r2SCAN gives Mo₆VTa in No. 65 a V quadrupolar coupling constant C_Q (absolute value) of 0.731 MHz and a V NQR frequency ν_NQR (highest line) of 0.153 MHz.